V$_{5}$Zn (Cmmm); r2SCAN; ρ 6.654 g/cc; average nearest-neighbor distance 2.498 Å; length of lattice vector a 4.320 Å; lattice parameter b 12.13 Å; unit-cell parameter c 3.048 Å; mean bond length between the Zn site and its 14 nearest neighbours 2.781 Å
SrPt3In2 (P6/mmm); r2SCAN; ρ 11.94 g/cc; average nearest-neighbor distance 2.829 Å; length of lattice vector a 5.812 Å; unit-cell parameter c 4.290 Å; mean bond length between the In site and its 6 nearest neighbours 2.723 Å